DFT results

Sn on In's site near the interface of amorphous HfO2 on amorphous In3GaZn2O8 (6.6 Å into the amorphous In3GaZn2O8 from interface 1) was studied in r²SCAN (remark: one site in one model; shallow levels aren't counted), where its charge state stable throughout the band gap of amorphous In$_{3}$GaZn$_{2}$O$_{8}$ equals 1 e. gaseous MoOF4 (name: tetrafluorooxomolybdenum) was studied in ωB97M-V without VV10//ωB97X-D3(BJ) (remark: not checked against measurements), where its static isotropic electronic polarizability α$_{iso}$ equals 6.50 Å³.